Calculated properties

When rhombohedral ThZnAsN in R$\bar{3}$m is calculated with r2SCAN, the conduction-band effective mass parallel to the ab plane is 0.66 m_e and the electron effective mass m$_e$* along the c direction is 0.33 m_e. We ran r²SCAN+U on monoclinic FeHf(SO$_4$)$_3$ in Cc and found that its largest magnetic moment from the spin density integrated over an atomic sphere is 3.51 Bohr magnetons, its average spin splitting within 1 eV below the valence band maximum is 0.003 eV, its mean spin-splitting energy over the first 1 eV of the unoccupied bands is 0.015 eV and its total energy of the lowest non-AM ordering minus that of the lowest AM ordering is 1.3 meV per magnetic atom.